r2SCAN-D4/SMD//B3LYP-D4 run on cleavage of the Si–Si bond in the Si cluster model SiF3-SiH3 by HF in water, explicit solvation by 3 further H2O, 1 mol dm⁻³ etchant, by an associative mechanism (remark: this method missed its lab check; a lower path may exist) finished: free energy of activation ΔG_act (25 °C, max. rise from reactants or any prior minimum) = 94.1 kJ/mol, common logarithm of the transition-state theory (TST) rate per bond per second in 1 molar etchant at 25 °C = -3.7
HSE06 ΔSCF run on HfO2 on the Ga-terminated (001) face of GaAs, Hf atom (bonded to 6 O at 1.96 to 2.17 Å; 5.3 Å into the amorphous HfO2 from the interface) in a stack (remark: atoms' shifts narrowly missed their lab check; one small model of the interface; the frozen core made Hf's shifts 21% too large in test molecules) finished: EB − ⟨EB⟩ for Hf 4f (average taken inside the amorphous HfO2) = -0.44 eV
HSE06-D3(BJ)//r2SCAN+rVV10 run on (100) face of β-ZrF4, reaction Zr(NH3)2* + 4 F* → Zr vacancy + ZrF4(NH3)2(g) at a top Zr atom (originally bonded to 6 F), in-plane supercell area: 1.54 nm2 (remark: not checked against measurements) finished: energy required for desorption of the etch product = 3.87 eV
RPBE//r2SCAN+rVV10 run on rearranged OH-bearing amorphous SiO2 slab with 2.8 Cl atoms per nm² in place of OH, reaction OH(surface) + 1/2 Cl2(g) → Cl(surface) + 1/2 O2(g) + 1/2 H2(g), in-plane supercell area: 1.45 nm2 (remark: not checked against measurements; a rebuilt layer, which a real surface needn't reach; one patch of a glass that a learned potential made) finished: mean reaction energy between zero coverage and this coverage = 1.62 eV